DFT (LDA) predicts that a neutral Zr-on-Si antisite (next to 6 Sc and 3 Zr) in ScZrSi (P-62m) (27-atom cell, from the pure elements) (remark: doubtful: it includes the strain energy of another functional's geometry) has a formation energy of 2.83 eV.

DFT (r2SCAN) predicts that O_i (q = 0) in Fe1 Pt1 Sc2 (#225) (32-atom cell) (remark: doubtful: the cells may be in different spin or electronic states, so their differences needn't come from the stated change) has a DOS within ~0.4 eV of EF of 0.770 states/eV per atom and a net μ_spin per cell of 5.949 μ_B.

DFT (r2SCAN) gives As substituting for Sb in Sc4C2SbP (P-6m2) (1 in 4) a cell length a of 3.407 Å, a length of lattice vector c of 13.31 Å, a mean dopant–neighbour distance over the 12 closest atoms of 3.240 Å and a relative change in mean atomic volume of -1.462 %.

HSE12 gives Cl4 Cr1 I2 V1 (#12) (remark: not the ground state) a maximum site-projected spin moment of 3.067 μ_B.

DFT-PBEsol gives a neutral Pt-on-Pd antisite in PtPdAgGa (P4mm) (32-atom cell, from the pure elements) a formation energy of 0.10 eV.

r2SCAN+D3(BJ)-ATM predicts that the (100) surface of BaScAu (P4/nmm) (12.0 Å film) has a work function φ of 2.52 eV.

MS2 predicts that a neutral Ni vacancy (next to 3 Mo, 2 Ni and 5 Si) in MoNi2Si3 (Pmc21) (24-atom cell, from the pure elements) (remark: doubtful: it includes the strain energy of another functional's geometry) has a formation energy of 2.11 eV.

hybrid DFT (HSE06) gives N_i (q = 0) in Co8 Mo1 Nb3 (#156) (36-atom cell) a DOS within ~0.4 eV of EF of 0.426 states/eV per atom, an electron spin polarization in an energy window around EF of 6.28 %, a net μ_spin per cell of 51.68 μ_B and a maximum site-projected spin moment of 2.168 μ_B.

DFT (r2SCAN) predicts that Cd substituting for In in K2InBiBr6 (R3) (1 in 4) (remark: doubtful) has a ΔE_sub of 0.59 eV.

hybrid DFT (HSE06) gives Ni2 Ta1 (#69) a DOS within ~0.4 eV of EF of 0.298 states/eV per atom.

Experimentally, Si0.5Ge0.5 (alloy, amorphous) has an optical gap of 1.45 eV (film, hydrogenated a-Si,Ge:H, about 50 at.% Ge, glow discharge, Tauc plot). DFT (r2SCAN) predicts that Li_Si in zinc-blende Si0.5Ge0.5 (#216) (1 in 27) (remark: doubtful: the moment doesn't fit the electron count, so bands are partly filled on this k-mesh) has a calculated max. energy gap near EF of 0.262 eV and a calculated HOMO-LUMO energy gap ΔEHL of 0.000 eV.

DFT-PBEsol predicts that the (001) surface of Mn6FeCo5 (Immm) (17.8 Å film) has a surface energy σ of 2.79 J/m^2.